Compound & Symmetry & System & Method & Remark & Result \\
\hline
the aqueous cleavage of the In-O bond of In(OH)2(H2O)-OIn(OH)2(H2O) (a cluster model of In2O3) by HF with H3O⁺ & - & 3 further explicit waters, etchant at 1 mol/L, its parts already together, a path on which the metal first binds the new group & ωB97M-V/C-PCM//B3LYP-D4 & this method missed its lab check; the metal has fewer neighbors than in many solids, so may react far more easily than its film; the metal may hold too few waters; ωB97M-V's barriers on metals are below measured ones; forms with a further bridge, which can be much lower, were left out & Gibbs free energy of activation ΔG‡ at 25 °C for the greatest climb from the reactants or any previously reached minimum 70.1 kJ mol⁻¹; per-bond log10 TST rate (rate in s⁻¹) for 1 M preassociated etchant at T = 25 °C 0.5 \\
CCCHCHCC* on TiSi2(131) (C54 phase, Si/Ti termination, cell with a < b < c) & - & - & RPBE//rev-vdW-DF2 & the same calculation in rev-vdW-DF2 missed its lab check & ΔEf [CH4(g)/H2(g) reference] 9.04 eV \\
the gas-phase reaction ScBr3 → ScBr2 + Br & - & - & PBE0-D3(BJ) & - & d_reactant(Sc-Br), leaving ligand 2.417 Å; total Wiberg-Mayer bond order to the leaving ligand 0.98; relaxed stretching force constant of the bond being broken 188 N/m; total Bader charge of the departing ligand in the reactant complex -0.64 e; De to unrelaxed fragments 444 kJ mol⁻¹ \\
amorphous Al2O3 with 7.2 OH per nm² & - & I atom (in a molecule with no bond to the surface; accepting 2 H bonds from O) of intact adsorbed SiH2I2, coverage 0.90 per nm² & r2SCAN+rVV10 & one small patch, and a learned potential made the glass; the surface is metastable, as it has a lower form; partly dissociated, with a bond stretched by over 18%; a bond of the surface opens & min. accepted H-bond length (H···A, donor O) 2.51 Å; Δz above the uppermost heavy atom of the adsorbate-free surface 0.6 Å \\
gas-phase ion-pair formation e⁻ + AlCl3(NMe3) → AlCl2(NMe3)⁺ + Cl⁻ + e⁻ & - & - & ωB97M-V//ωB97X-D3(BJ) & not checked against measurements & thermodynamic threshold energy at 0 K 7.60 eV \\
cubic Ta & Im-3m & shear displacement of 1/2[1-11] across the (110) slip plane, stretched by 3% perpendicular to the plane, with the work term for that constant stress included & LDA on r2SCAN geometries & not checked against measurements & unstable stacking fault energy γ_usf with relaxation only normal to the slip plane 657 mJ/m² \\
bixbyite In2O3 & - & N_i center, charge 0, spin 1/2, about C1 symmetry, nucleus: O with 4 In at 2.14 to 2.25 Å, 2.78 Å from the atom with the most spin & r2SCAN on HSE06 geometries & in a test radical the isotropic part was over 25% off the all-electron value & ¹⁷O A_iso -7.79 MHz; ¹⁷O anisotropic HFCC A_aniso (A∥ = A_iso + 2A_aniso) -3.80 MHz \\
gaseous triphenylbismuth (BiPh3) & - & Bi atom (bonded to 3 C), isolated molecule & r2SCAN ΔSCF on r2SCAN+rVV10 geometries & its lab check passed, but lacked some of these elements; its calibration, in a metal, may not carry over & vacuum-referenced Bi 4f7/2 core-level binding energy calibrated against one experimental peak 163.16 eV \\
surface reaction CH3C(O)CHCHCHCH* + O* ⟶ CH2C(O)CHCHCHCH* + OH* on the Rh(111) slab & - & - & RPBE//rev-vdW-DF2 & the barrier may be too low, as DFT didn't follow the whole path & activation barrier with respect to the separately adsorbed reactants 1.04 eV \\
gas-phase reaction AlH2Cp → AlH2 + Cp & - & - & CCSD(T)//PBE0-D3(BJ) & not checked against measurements & ΔH_rxn at 298 K 334.8 kJ mol⁻¹ \\
amorphous HfO2 with 6.7 OH per 100 Å² of surface & - & reaction O-H* + SiMe2(nBu)(NMe2) → O-SiMe2(nBu)* + HNMe2 (SiMe2(nBu)(NMe2) = butyl(dimethylamino)dimethylsilane), 1.19 nm² surface unit cell & optB88-vdW//r2SCAN+rVV10 & r2SCAN+rVV10 missed its lab check on barriers; crowded by its periodic images; one patch of a glass that a learned potential made & Ea from the adsorbed state 1.02 eV \\
methyl-terminated amorphous SiO2 with residual OH (2.8 Si-CH3 and 1.4 OH per nm²), a model of SiOCH & - & tricarbonyl(trimethylenemethane)ruthenium adsorbed, 1.45 nm² slab cell, gas phase at 10 Pa & transition-state theory on r2SCAN+rVV10 & not checked against measurements; one patch of a glass that a learned potential made; the slab may have a lower form & log10 of the fractional coverage of physisorbed or chemisorbed intact molecules in equilibrium with the gas at 250 °C, not counting reactions -8.4 \\
the gas-phase reaction AlH2Br → AlBr + H2 & - & - & r2SCAN-D4//PBE0-D3(BJ) & not checked against measurements & ΔH_rxn at 298 K 79.3 kJ mol⁻¹ \\
atomic N adsorbed on GaN(0001), with NH2 on three in four of the top Ga atoms and NH3 on the rest & - & coverage 0.95 per nm² & rev-vdW-DF2//r2SCAN+rVV10 & not checked against measurements; the slab has an unscreened polarization field; at best metastable, as a reacted form is lower in r2SCAN+rVV10 & binding energy to the surface (negative if bound) -0.11 eV; E(adsorbate/surface) − E(surface) − ½E(N2) 5.05 eV \\
In monomer on monolayer MoS2 & - & - & r2SCAN+rVV10 & the saddle is unconfirmed; may depend on the cell and k-mesh & d_min(adatom–S) at the saddle point of the lowest-energy hopping path 2.84 Å; saddle-point height over the outermost atom of the clean surface, lowest-energy hopping path 2.24 Å; Bader charge at the saddle point for the most favorable hop 0.72 e; size of the adatom's Hirshfeld spin moment at the activated state of the easiest hop 0.05 μB \\
amorphous In-Ga-Zn-O (In:Ga:Zn = 3:1:2) & - & O atom (bonded to 4 In at 2.16 to 2.21 Å), defect-free quenched configuration #2 & r2SCAN with semicore states & such values missed their lab check; a learned potential made the glass & ¹⁷O C_Q 2.22 MHz \\
gas-phase reaction ZrCl3I → ZrCl2I + Cl & - & - & a collision-limit estimate on ωB97M-V//PBE0-D3(BJ) & not checked against measurements & upper bound on log10(k∞/s⁻¹) at 200 °C -34.7; upper bound on log10(k∞/s⁻¹) at 300 °C -25.6; upper bound on log10(k∞/s⁻¹) at 400 °C -19.3 \\
gas-phase WCl3 fragmenting into WCl2 and atomic chlorine & - & - & CCSD(T)//ωB97X-D3(BJ) & not checked against measurements; a ground state's spin is unsure & energy required to break the bond at T = 0 K 4.37 eV \\
ionizing collision of an electron with a free ZnH(CF3) molecule producing Zn(CF3) + H⁺ + 2e & - & - & r2SCAN-D4//ωB97X-D3(BJ) & not checked against measurements & thermodynamic threshold energy at 0 K 16.85 eV \\
interstitial O in a stack of amorphous Al2O3 between TiN(001) electrodes with 5.2 more O per nm² & - & 9.0 Å from the electrode's outer plane at interface 2, in the amorphous Al2O3, 8.6×10¹³ per cm² & LAK & one site in one model; includes a wider rearrangement of the stack; a lone defect's would differ; only one void was searched; not checked against measurements & E_form (EF = electrode Fermi level, μ referenced to molecular O2) -0.10 eV \\
neutral He atom interacting with a neutral Mg atom in vacuum & - & lowest state found, referenced to the free atoms & scalar-relativistic ωB97M-V & not checked against measurements & interaction potential at an internuclear distance of 1.2 Å 5.150 eV; interaction potential at an internuclear distance of 1.3 Å 3.694 eV; interaction potential at an internuclear distance of 1.4 Å 2.742 eV; interaction potential at an internuclear distance of 1.5 Å 2.100 eV; interaction potential at an internuclear distance of 1.6 Å 1.650 eV; interaction potential at an internuclear distance of 1.8 Å 1.067 eV \\
electron-induced dipolar dissociation of gaseous MoH2 into H⁻ and MoH⁺ & - & - & PBE0-D3(BJ)//ωB97X-D3(BJ) & not checked against measurements & thermodynamic threshold energy at 0 K 9.43 eV \\
SnS-type SnTe monolayer & - & at +2% biaxial strain, in a form with the cell's two metals shifted opposite ways, on the polar form's lattice & r2SCAN+rVV10 & not checked against measurements & relative energy E_rel with the polar configuration as reference 46.82 meV per 4-atom cell \\
wurtzite Al0.67Sc0.33N with B on 8.33% of the cation sites & - & (0001) film at +3% biaxial strain, one quasi-random Al28Sc16B4N48 cell & r2SCAN meta-GGA & the same calculation in r2SCAN+rVV10 missed its lab check; functionals disagree widely & thickness-extensional coupling factor squared, k_t² 30.0 % \\